First-principles data

We ran LAK on r2SCAN geometries on heavily doped InGaZnO$_{4}$ (R3m) in which 3.1×10²¹ lutetium atoms per cm³ replace 25% of the zinc atoms (crystal with separate Ga and Zn layers, neutral dopants in a periodic supercell, undoped r2SCAN lattice parameters, without SOC) (remark: not checked against measurements) and found that its E$_{F}$ − E$_{C}$ is 1.917 eV.